We ran r2SCAN ΔSCF on r2SCAN+rVV10 geometries on a surface Hf atom (bonded to 6 O, and to O of the adsorbate; 1.7 Å below the adsorbate-free surface's top heavy atom) beside adsorbed atomic O on hydroxylated monoclinic HfO2(-111), with 2.3 terminal OH and 2.3 bridging OH per nm² (coverage 0.76 per nm²) (remark: its lab check passed, but had no case like this; less sure for a transition metal in a compound) and found that its EB(Hf 4f7/2) − EB(substrate Hf 4f7/2) is 0.06 eV, its initial-state contribution to the Hf 4f7/2 core-level shift relative to the substrate peak is -0.12 eV and its final-state (screening) contribution to the Hf 4f7/2 binding energy shift from the substrate line is 0.18 eV.